Computed values

Within r²SCAN, ordered Hf0.5Zr0.5Os (331) (Fm-3m, #225) is found to have a surface energy of 2.9 J/m².

Within r²SCAN, Zn16PoS15 (321) (I-43m, #217) is found to have a surface energy of 0.7 J/m².

Within r2SCAN+rVV10, Sc3GaO (111) (Pm-3m, #221) is found to have a surface energy of 1.6 J/m².

Within r2SCAN+rVV10, LaOs4B4 (110) (P42/n, #86) (another cut) is found to have a surface energy of 2.6 J/m².

Mo2OsB2 (100) (Pnnm, #58) was studied in r2SCAN+rVV10, where its surface energy equals 3.6 J/m².

Li2RhIn (111) (F-43m, #216) was studied in r2SCAN+rVV10, where its surface energy equals 1.0 J/m².

Within r2SCAN+rVV10, Li2RhPb (210) (F-43m, #216) is found to have a surface energy of 1.2 J/m².

Sr2AgO2Cl (10-14) (R-3m, #166) was studied in r2SCAN+rVV10, where its surface energy equals 0.7 J/m².

The (101) surface of Sc2Au (Pnma) was studied in LDA, where its surface energy equals 1.6 J/m².

Within r2SCAN+rVV10, Ce2SbTe (110) (P4/mmm, #123) is found to have a surface energy of 0.8 J/m².

Within r2SCAN+rVV10, Sr2AgO2Br (0001) (R-3m, #166) is found to have a surface energy of 0.7 J/m².

Within r2SCAN+rVV10, the (20-25) surface of hP12-WB2 (P63/mmc) is found to have a surface energy of 2.8 J/m².

Within r2SCAN+rVV10, Au2HfAl (211) (Fm-3m, #225) is found to have a surface energy of 1.6 J/m².

Within r2SCAN+rVV10, the (110) surface of Au2ZrAl (Fm-3m) is found to have a surface energy of 1.6 J/m².